Within r2SCAN+U ΔSCF, scaled to measurement, NO₄PSr₃ (space group Cc, No. 9) is found to have an energy of Eu²⁺'s lowest 4f-5d absorption of 2.32 eV and an energy of Eu²⁺'s 5d-4f emission of 1.98 eV.